{"formula": "Mo_2 supported on β-Si3N4 (10-10) with 4.5 NH2 per nm² and 4.5 NH per nm²", "case": "lowest total energy among the structures sampled, no cluster-surface reaction", "xc": "DFT-PBEsol", "remark": "the same calculation in r2SCAN+rVV10 missed its lab check; may include a change of the surface itself; rests on an intact structure that is metastable against reacting with the surface", "binding energy per atom relative to isolated adatoms (positive = bound) [eV]": 2.50, "energy to remove one atom from the cluster as an isolated adatom [eV]": 5.00}
{"formula": "Mo_5/α-Al2O3(0001) (clean surface)", "case": "lowest total energy among the structures sampled, no cluster-surface reaction", "xc": "DFT-PBEsol", "remark": "the same calculation in r2SCAN+rVV10 missed its lab check; the program warned about an electronic state", "binding energy per atom relative to isolated adatoms (positive = bound) [eV]": 3.02, "energy to remove one atom from the cluster as an isolated adatom [eV]": 3.85, "per-atom energy with the bulk metal as zero [eV]": 2.51, "cohesive energy per atom of the adsorbed cluster, including its bonding to the surface, vs. free atoms (positive = bound) [eV]": 4.61, "E_3 + E_2 − EN (adsorbed clusters, N the total number of atoms) [eV]": 3.47}
{"formula": "Al cluster with 2 atoms on Al(111)", "case": "lowest total energy among the structures sampled, no cluster-surface reaction", "xc": "r²SCAN+rVV10", "remark": "this method missed its lab check", "binding energy per atom relative to isolated adatoms (positive = bound) [eV]": 0.20, "energy to remove one atom from the cluster as an isolated adatom [eV]": 0.41, "per-atom energy with the bulk metal as zero [eV]": 0.67, "cohesive energy per atom of the adsorbed cluster, including its bonding to the surface, vs. free atoms (positive = bound) [eV]": 3.07}
{"formula": "a 2-atom Ir cluster on bare TiC(100)", "case": "lowest form found, unreacted with the surface", "xc": "DFT-PBEsol", "remark": "the same calculation in r2SCAN+rVV10 missed its lab check", "binding energy per atom relative to isolated adatoms (positive = bound) [eV]": 0.52, "energy to remove one atom from the cluster as an isolated adatom [eV]": 1.05, "per-atom energy with the bulk metal as zero [eV]": 1.91, "cohesive energy per atom of the adsorbed cluster, including its bonding to the surface, vs. free atoms (positive = bound) [eV]": 6.47}
{"formula": "cluster of 3 Pt atoms on a MoS2 monolayer", "case": "lowest total energy among the structures sampled, no cluster-surface reaction", "xc": "rev-vdW-DF2", "remark": "the same calculation in r2SCAN+rVV10 missed its lab check", "binding energy per atom relative to isolated adatoms (positive = bound) [eV]": 0.54, "energy to remove one atom from the cluster as an isolated adatom [eV]": 1.31, "per-atom energy with the bulk metal as zero [eV]": 2.29}
{"formula": "Ir_2 on monolayer h-BN", "case": "lowest total energy among the structures sampled, no cluster-surface reaction", "xc": "DFT-PBEsol", "remark": "the same calculation in r2SCAN+rVV10 missed its lab check", "binding energy per atom relative to isolated adatoms (positive = bound) [eV]": 1.64, "energy to remove one atom from the cluster as an isolated adatom [eV]": 3.27, "per-atom energy with the bulk metal as zero [eV]": 5.11, "cohesive energy per atom of the adsorbed cluster, including its bonding to the surface, vs. free atoms (positive = bound) [eV]": 3.27}
{"formula": "3-atom Ir cluster on TiN(111) capped by 1 ML F occupying the N sites of the following layer", "case": "lowest-energy configuration found, surface reaction allowed", "xc": "RPBE", "remark": "the same calculation in r2SCAN+rVV10 missed its lab check; it reacts with the surface, and a lower structure may well be missing; an idealized termination", "binding energy per atom relative to isolated adatoms (positive = bound) [eV]": 0.36, "per-atom energy with the bulk metal as zero [eV]": 2.10, "cohesive energy per atom of the adsorbed cluster, including its bonding to the surface, vs. free atoms (positive = bound) [eV]": 4.43}
{"formula": "a 5-atom Sb cluster on monolayer WS2", "case": "lowest form found, unreacted with the surface", "xc": "rev-vdW-DF2", "remark": "the same calculation in r2SCAN+rVV10 missed its lab check", "binding energy per atom relative to isolated adatoms (positive = bound) [eV]": 2.13, "energy to remove one atom from the cluster as an isolated adatom [eV]": 1.56, "cohesive energy per atom of the adsorbed cluster, including its bonding to the surface, vs. free atoms (positive = bound) [eV]": 2.42, "E_3 + E_2 − EN (adsorbed clusters, N the total number of atoms) [eV]": 2.14}